Simulation summary

When one impact of a neutral 25 eV Xe atom on uncovered Mo(110) substrate (perpendicular impact on a slab at 0 K, lateral offsets of 0.87 Å from an uppermost Mo and 0.84 Å from Mo lying 2.1 Å below the top, depth positive below the highest host atom) is calculated with r2SCAN molecular dynamics (remark: one trajectory, not a mean), the kinetic energy of the slab (at 60.9 fs) is 10.93 eV, the kinetic energy of the slab (at 104.4 fs) is 10.43 eV, the kinetic energy of the slab (at 187.6 fs) is 4.70 eV, the kinetic energy of the slab (at 271.6 fs) is 7.51 eV, the kinetic energy of the slab (at 349.6 fs) is 6.12 eV and the kinetic energy of the slab (at 421.6 fs) is 5.39 eV.
We ran r2SCAN molecular dynamics on one impact of a neutral 15 eV Ar atom on adsorbate-free amorphous InGaZnO₄ (θ = 0°, aim point 0.1 Å from the topmost In atom, impact parameters 1.69 Å to O at the top and 0.10 Å to In at 1.2 Å below the top, T = 0 K, depth positive below the host's topmost atom and negative above) (remark: one trajectory, not a mean; a learned potential made the glass) and found that its kinetic energy of the slab (at 1.3 fs) is 0.00 eV, its kinetic energy of the slab (at 8.9 fs) is 0.00 eV, its kinetic energy of the slab (at 16.6 fs) is 0.02 eV, its kinetic energy of the slab (at 24.6 fs) is 0.28 eV, its kinetic energy of the slab (at 34.4 fs) is 2.49 eV and its kinetic energy of the slab (at 38.1 fs) is 5.04 eV.
We ran r2SCAN molecular dynamics on one impact of a neutral 5 eV O atom on uncovered Cu(111) substrate (0° off-normal, 0 K slab, initial line of flight 0.71 and 1.90 Å from two Cu atoms of the top layer, depth z positive into the slab from the outermost host atom) (remark: the total energy wasn't well conserved; one trajectory, not a mean) and found that its kinetic energy of the slab (at 1.2 fs) is 0.00 eV, its kinetic energy of the slab (at 9 fs) is 0.02 eV, its kinetic energy of the slab (at 15.8 fs) is 0.05 eV, its kinetic energy of the slab (at 22.2 fs) is 0.80 eV, its kinetic energy of the slab (at 24.7 fs) is 2.14 eV and its kinetic energy of the slab (at 32.5 fs) is 2.79 eV.